DFT results

At the GGA-PBEsol level, Hg7ZnSe3Te5 in R3m (+2.25% biaxial strain in the (0001) plane) shows a ΔE vs. the undeformed cell of 7.534 meV atom⁻¹ and a mean in-plane normal stress in the tension-positive convention of 1.677 GPa.